crystal	space group	system	functional	remark	result
Hf5Mg	P4/mmm	-	MS2	-	formation energy per atom 0.06 eV atom⁻¹
RbNbO3 (rubidium niobate)	R3m, rhombohedral	on the lattice of KNbO3	vdW-DF2	-	calculated Eg 2.33 eV
Si3GeSn2	P3m1, trigonal	-2.25% biaxial strain in the (0001) plane, other dimensions held	HSE06	-	calculated Eg 0.71 eV
HfAuCu4	F-43m, cubic	+1% biaxial strain in the (001) plane	r2SCAN	without LO-TO splitting	maximum zone-center phonon frequency (no LO-TO splitting) 332 cm^-1
ZrPt2O6	P-31m, trigonal	-	r2SCAN	-	formation energy per atom -1.63 eV atom⁻¹
Si3Ge2Sn	P3m1, trigonal	-1.6% uniaxial strain along [0001]	GFN1-xTB (tight binding)	-	elastic strain energy 2.331 meV/atom; uniaxial stress (tension positive) -1.890 GPa
HgPb3S4	P-43m, cubic	-	PBEsol	-	formation energy per atom -0.24 eV atom⁻¹
AuCu2VSe4	P-42m	-	PBEsol	-	bulk modulus B0 39 GPa